Computed values

formula & space group & case & theory & remark & result \\
\hline
V$_2$B$_3$ & No. 63 & dilute B-site O & r²SCAN & with a chemical potential of -0.4 eV for the replaced atom & solution energy relative to the elemental solute -0.32 eV \\
Sr$_2$Cr$_3$O$_8$(010) surface & No. 2 & top layer O, then O and Sr, from the bulk band edges & r²SCAN+U & - & VBM depth below vacuum 4.5 eV \\